Computed values

Ca3Mg4La (P4/mmm); DFT (PBEsol); enthalpy of formation: -0.08 eV atom⁻¹
InSb2Te4 (R-3m, no. 166); MS-PBEl (remark: doubtful: it includes the strain energy of another functional's geometry); enthalpy of formation: -0.15 eV atom⁻¹
YNa2KCl6 (R3, no. 146); DFT (r2SCAN); enthalpy of formation: -2.35 eV atom⁻¹
SrLa2Cu6 (P6/mmm); hybrid DFT (HSE06) (remark: doubtful: it includes the strain energy of another functional's geometry); enthalpy of formation: -0.14 eV atom⁻¹
ordered Ta1.5Nb1.5Pt (R32, no. 155); DFT (LDA) (remark: doubtful: it includes the strain energy of another functional's geometry); enthalpy of formation: -0.40 eV atom⁻¹
BiSn3Au3Sb2 (P1, no. 1); MACE-MPA-0 (machine-learned potential); enthalpy of formation: -0.06 eV atom⁻¹
Cr2NbSe6 (C2/m, no. 12); OFR2 (remark: doubtful: it includes the strain energy of another functional's geometry); enthalpy of formation: -0.69 eV atom⁻¹
Hf3SnO8 (P-43m); AM05; enthalpy of formation: -3.05 eV atom⁻¹
Al15Ag2NiTi3 (Cm, no. 8); MACE-MPA-0 (machine-learned potential); enthalpy of formation: -0.12 eV atom⁻¹
Mn2Sc2CSi2 (I4/mmm, no. 139); DFT (r2SCAN); enthalpy of formation: -0.56 eV atom⁻¹
ordered Rb0.5K0.5BiO2 (C2, no. 5); DFT (LDA) (remark: doubtful: it includes the strain energy of another functional's geometry); enthalpy of formation: -1.41 eV atom⁻¹
MgPb5TeSe3S2 (I4mm, no. 107); PET-OMat-S (machine-learned potential); enthalpy of formation: -0.59 eV atom⁻¹
OsLiF6 (R-3, no. 148); DFT (r2SCAN); enthalpy of formation: -2.37 eV atom⁻¹
Co3Ir (P-6m2, no. 187); hybrid DFT (HSE06) (remark: doubtful: it includes the strain energy of another functional's geometry); enthalpy of formation: -0.05 eV atom⁻¹
Bi3Pd4 (I4/mmm, no. 139); MACE-MPA-0 (machine-learned potential); enthalpy of formation: -0.27 eV atom⁻¹
Cu2HfSi2 (I4/mmm, no. 139); DFT (LDA) (remark: doubtful: it includes the strain energy of another functional's geometry); enthalpy of formation: -0.42 eV atom⁻¹